DFT results

We ran GGA-PBEsol on Ar randomly substituted for Rh in Rh (Fm-3m) (5.8 per 100 lattice sites) and found that its root-mean-square displacement of the atoms from their lattice sites is 0.09 Å and its largest principal strain against the perfect crystal at equal volume (in any cell, uncertain by up to 2 points) is 0.3 %.
When P randomly substituted for Al in RuAl (Pm-3m) (6.1 per 100 lattice sites, or 12% of the Al sites) is calculated with GGA-PBEsol, the root-mean-square displacement of the atoms from their lattice sites is 0.08 Å and the largest principal strain against the perfect crystal at equal volume (in any cell, uncertain by up to 2 points) is 0.2 %.